When the Al(100) [Fm-3m]/SiB3(100) [Imma] interface is calculated with r2SCAN+rVV10, the minimum atom–atom distance between film and substrate is 2.27 Å and the interfacial dipole shift is -0.660 eV. When P63/mcm Zr5Al3C(10-10) on F-43m GaAs(110) is calculated with r2SCAN+rVV10, the minimum atom–atom distance between film and substrate is 2.50 Å and the interfacial dipole shift is 0.225 eV. We ran r2SCAN+rVV10 on the SrSn(001) [Cmcm]/CuCl(110) [F-43m] interface and found that its minimum atom–atom distance between film and substrate is 2.46 Å and its interfacial dipole shift is -1.18 eV. We ran r2SCAN+rVV10 on the Al(111) [Fm-3m]/MgBe2N2(0001) [P-3m1] interface, fit 3 and found that its minimum atom–atom distance between film and substrate is 2.29 Å and its interfacial dipole shift is 1.84 eV.